Computed values

crystal & system & theory & remark & lg θ$_{eq}$ for molecular adsorption at 250 °C, with no reactions considered \\
\hline
bare (100) face of TiN & tricarbonyl(trimethylenemethane)ruthenium adsorbed on a full inhibitor layer of butylamine (bound by BuNH2 → C4H10N* + ½ H2; 5.6 per nm²), less one molecule per cell,, 1.78 nm² periodic slab, gas held at 10 Pa & transition-state theory on rev-vdW-DF2//r2SCAN+rVV10 & not checked against measurements; its electronic state is in doubt; with estimated vibrations & -8.4 \\
bare Ru(0001) & tris(dimethylamino)silane adsorbed on a full inhibitor layer of aniline (bound by aniline → C6H6N* + ½ H2; 1.9 per nm²), less one molecule per cell,, 1.57 nm² cell, gas at 10 Pa & transition-state theory on optB88-vdW//r2SCAN+rVV10 & not checked against measurements; with estimated vibrations & -4.8 \\